According to HSE06, the Ta-H pair (Ta_Hf–H_i) in ferroelectric orthorhombic HfO2 (charge -3, spin 1/2, about C1 symmetry, nucleus: O with 3 Hf at 2.10 to 2.24 Å and 1 Ta at 2.33 Å, 2.33 Å from the atom with the most spin) (remark: the electron may be partly the host's own) has an isotropic part of the ¹⁷O hyperfine tensor of -9.49 MHz, a ¹⁷O anisotropic HFCC A_aniso (A∥ = A_iso + 2A_aniso) of -3.25 MHz, a net unpaired spin inside the atomic Voronoi polyhedron of 0.038 electrons, an integrated s spin density inside the atomic PAW sphere of 0.001 electrons and a l = 1 component of the spin population in the atom's PAW sphere of 0.009 electrons.

According to DD-PBE0 on HSE06 geometries, C on Al's site next to La on Al's site in α-Al2O3 in R-3c (charge +2, spin 1/2, about C1 symmetry, nucleus: O with 4 Al at 1.85 to 1.98 Å, 4.83 Å from the atom with the most spin) has an isotropic part of the ¹⁷O hyperfine tensor of -3.50 MHz, a ¹⁷O anisotropic HFCC A_aniso (A∥ = A_iso + 2A_aniso) of -2.86 MHz, a ¹⁷O C_Q of 2.26 MHz and a net unpaired spin inside the atomic Voronoi polyhedron of 0.015 electrons.

At the r2SCAN on HSE06 geometries level, N on O's site next to Sr on Zr's site in monoclinic ZrO2 in P21/c (charge +2, spin 1/2, on the O site with 3 Zr at a mean 2.09 Å, about C1 symmetry, nucleus: O with 4 Zr at 2.13 to 2.28 Å, 2.55 Å from the atom with the most spin) (remark: in a test radical the isotropic part was over 25% off the all-electron value) shows an isotropic part of the ¹⁷O hyperfine tensor of -10.4 MHz and a ¹⁷O anisotropic HFCC A_aniso (A∥ = A_iso + 2A_aniso) of -3.59 MHz.